HSE06 run on Al2CO (#187) finished: computed band gap Eg = 2.97 eV
LDA run on LuTlSe2 (#166), neutral interstitial copper, 28-atom supercell, referenced to the pure elements (remark: doubtful: it includes the strain energy of another functional's geometry) finished: ΔEf = 1.38 eV